First-principles data

tetragonal TiTa<sub>3</sub> (P4/nmm) by PET-MAD-S 1.6 (machine-learned potential) -> average volume per atom 17.9 Å³/atom
InGa3As4 (P3m1) by DFT-PBEsol -> wavenumber of the lowest-lying optical phonon at the Brillouin zone centre (negative if imaginary) 38.72 cm^-1, directionally averaged lattice thermal conductivity κ<sub>L</sub> at room temperature 15.77 W/mK, κ<sub>L</sub> perpendicular to c at room temperature 17.25 W/mK, c-axis lattice thermal conductivity at room temperature 12.81 W/mK, average κ<sub>L</sub> at room temperature (isotopically pure) 15.91 W/mK